{"compound": "Li2CdSiS4", "space_group": "I-4", "method": "DFT-PBE", "remark": "without LO-TO splitting", "highest optical phonon frequency at Γ [cm^-1]": 488}
{"compound": "rhombohedral InV3O6", "space_group": "R3", "method": "PW91", "remark": "doubtful: it includes the strain energy of another functional's geometry", "formation enthalpy [eV atom⁻¹]": -1.89}
{"compound": "trigonal Al3In3N5P", "space_group": "P3m1", "system": "(0001) biaxial strain, ε = +0.75%", "method": "DFT-PBEsol", "volume [Å3/atom]": 14.5}
{"compound": "trigonal ordered WSe0.5Te1.5", "space_group": "P3m1", "system": "uniaxially strained by -3% along [1-100]", "method": "rev-vdW-DF2", "a-axis lattice constant [Å]": 3.403, "lattice parameter c [Å]": 13.94, "ρ [g/cm³]": 9.683, "mean nearest-neighbour distance [Å]": 2.657, "distance from tellurium to the closest atom in its first coordination shell [Å]": 2.708, "distance from Te to its farthest first-shell neighbor [Å]": 2.736}